Simulation summary

compound & system & theory & remark & minimum Mo–Mo bond length [angstrom] & longest Mo–Mo bond [angstrom] & interatomic distance of the Mo-C bond (substrate to adsorbate) [angstrom] & interatomic distance of the Mo-Ru bond (substrate to adsorbate) [angstrom] \\
\hline
Mo(110) (clean surface) & surface Mo atom (bonded to 10 Mo, and to C and Ru of the adsorbate; 0.1 Å above the adsorbate-free surface's top heavy atom) beside intact adsorbed (benzene)(1,3-cyclohexadiene)ruthenium, surface concentration Γ = 0.89 nm⁻² & r²SCAN+rVV10 & partly dissociated, with a bond stretched by over 18% & 2.59 & 3.36 & 2.55 & 2.58 \\